Calculated properties

rev-vdW-DF2//r2SCAN+rVV10 predicts that the reaction Ta(NMe2)5 → Ta(NMe2)4* + NMe2* (Ta(NMe2)5 = pentakis(dimethylamido)tantalum) at a full inhibitor layer of bis(dimethylamino)dimethylsilane (bound by SiMe2(NMe2)2 → SiC6H17N2* + ½ H2; 1.9 per nm²), less one molecule per cell, on Ru(0001) (clean surface) (1.57 nm² of surface per supercell) (remark: not checked against measurements; the inhibitors move aside, over an unknown barrier; the top may be a constrained point on the way into the layer) has an energy of the transition state with respect to the separated reactants of 0.73 eV and a transition-state destabilization by the inhibitor (positive if raised), inhibited minus uninhibited surface at their respective best sites of 2.32 eV.
rev-vdW-DF2//r2SCAN+rVV10 gives the reaction [C7H8N]* + HfCl4 → Cl* + [C7H8N]HfCl3 at a full inhibitor layer of p-toluidine (bound by toluidine + OH* → C7H8N* + H2O; 4.2 per nm²) on amorphous HfO2 with 6.7 OH per nm² (1.19 nm² cell) (remark: not checked against measurements; an unconfirmed saddle; one patch of a glass that a learned potential made) an energy of the transition state with respect to the separated reactants of 0.96 eV and a barrier height measured from the adsorbed state of 1.31 eV.
optB88-vdW//r2SCAN+rVV10 predicts that the reaction O-H* + Ta(NtBu)(NMe2)3 → O-Ta(NHtBu)(NMe2)3* (Ta(NtBu)(NMe2)3 = (tert-butylimido)tris(dimethylamido)tantalum) at a full inhibitor layer of (dimethylamino)trimethylsilane (bound by SiMe3(NMe2) + H* → SiC3H9* + C2H7N; 2.8 per nm²) on OH-terminated amorphous SiO2 (4.1 OH nm⁻²) (1.45 nm² of surface per supercell) (remark: not checked against measurements; one patch of a glass that a learned potential made; the slab has a lower form) has an energy of the transition state with respect to the separated reactants of 1.44 eV, a barrier height measured from the adsorbed state of 2.37 eV and a reaction energy from the separated reactants to the adsorbed products of 0.91 eV.
r2SCAN+rVV10 gives the reaction Hf(NMe2)4 → C8H23HfN4* + H* (by C-H scission; Hf(NMe2)4 = tetrakis(dimethylamido)hafnium) at a full inhibitor layer of (dimethylamino)trimethylsilane (bound by SiMe3(NMe2) → SiC5H14N* + H*; 2.7 per nm²), less one molecule per cell, on bare CoSi2(111), ending in a Si-Co-Si trilayer (1.10 nm² cell) (remark: not checked against measurements) an energy of the transition state with respect to the separated reactants of 0.33 eV, a barrier height measured from the adsorbed state of 1.50 eV, a transition-state destabilization by the inhibitor (positive if raised), inhibited minus uninhibited surface at their respective best sites of 2.94 eV and a reaction energy from the separated reactants to the adsorbed products of -0.43 eV.
rev-vdW-DF2//r2SCAN+rVV10 predicts that the reaction Ru(EtCp)2 → C14H17Ru* + H* (by C-H scission; Ru(EtCp)2 = bis(ethylcyclopentadienyl)ruthenium) at a full inhibitor layer of aniline (bound by aniline → C6H6N* + ½ H2; 2.7 per nm²) on W(110) (clean surface) (1.48 nm² of surface per supercell) (remark: not checked against measurements; the inhibitors move aside, over an unknown barrier) has an energy of the transition state with respect to the separated reactants of 0.75 eV, a barrier height measured from the adsorbed state of 1.62 eV, a transition-state destabilization by the inhibitor (positive if raised), inhibited minus uninhibited surface at their respective best sites of 4.21 eV and a reaction energy from the separated reactants to the adsorbed products of -0.21 eV.
optB88-vdW//r2SCAN+rVV10 predicts that the reaction Ru(EtCp)(NC4H4) → C11H12NRu* + H* (by C-H scission, on the surface's metal atoms; Ru(EtCp)(NC4H4) = (ethylcyclopentadienyl)(pyrrolyl)ruthenium) at a full inhibitor layer of aniline (bound by aniline → C6H6N* + ½ H2; 4.5 per nm²) on TiN (100), bare (1.78 nm² of surface per supercell) (remark: not checked against measurements; from a constrained structure, not a true saddle; the inhibitors move aside, over an unknown barrier) has an energy of the transition state with respect to the separated reactants of 4.05 eV and a transition-state destabilization by the inhibitor (positive if raised), inhibited minus uninhibited surface at their respective best sites of 4.63 eV.
optB88-vdW//r2SCAN+rVV10 predicts that the reaction Ru(EtCp)2 → C14H17Ru* + H* (by C-H scission; Ru(EtCp)2 = bis(ethylcyclopentadienyl)ruthenium) at a full inhibitor layer of isopropanol (bound by iPrOH → C3H7O* + ½ H2; 3.4 per nm²), less one molecule per cell, on Cu(111) (clean surface) (1.48 nm² of surface per supercell) (remark: not checked against measurements; the inhibitors move aside, over an unknown barrier) has an energy of the transition state with respect to the separated reactants of 0.44 eV, a barrier height measured from the adsorbed state of 1.59 eV, a transition-state destabilization by the inhibitor (positive if raised), inhibited minus uninhibited surface at their respective best sites of 0.27 eV and a reaction energy from the separated reactants to the adsorbed products of -0.15 eV.
HSE06-D3(BJ)//r2SCAN+rVV10 gives the reaction O-H* + GaCl3 → O-GaCl2* + HCl at a full inhibitor layer of aniline (bound by aniline + OH* → C6H6N* + H2O; 4.5 per nm²) on amorphous Al2O3 with 7.2 OH per nm² (1.11 nm² cell) (remark: not checked against measurements; one patch of a glass that a learned potential made; the slab has a lower form; the top may be a constrained point on the way into the layer) an energy of the transition state with respect to the separated reactants of 0.87 eV and a transition-state destabilization by the inhibitor (positive if raised), inhibited minus uninhibited surface at their respective best sites of 1.86 eV.
optB88-vdW//r2SCAN+rVV10 gives the reaction AlCl3 → AlCl2* + Cl* at a full inhibitor layer of butanethiol (bound by BuSH → C4H9S* + ½ H2; 5.9 per nm²) on Mo(110) (clean surface) (1.54 nm² of surface per supercell) (remark: not checked against measurements; from a constrained structure, not a true saddle; the inhibitors move aside, over an unknown barrier; the top may be a constrained point on the way into the layer) an energy of the transition state with respect to the separated reactants of 2.27 eV and a transition-state destabilization by the inhibitor (positive if raised), inhibited minus uninhibited surface at their respective best sites of 4.68 eV.
optB88-vdW//r2SCAN+rVV10 predicts that the reaction [C4H9O3P]H* + MoO2Cl2 → [C4H9O3P]MoOCl2(OH)* at a full inhibitor layer of butylphosphonic acid (bound by BuPO3H2 → PC4H10O3* + ½ H2; 5.4 per nm²), less one molecule per cell, on Co(0001) (clean surface) (1.47 nm² of surface per supercell) (remark: not checked against measurements; the top may be a constrained point on the way into the layer) has an energy of the transition state with respect to the separated reactants of -0.07 eV.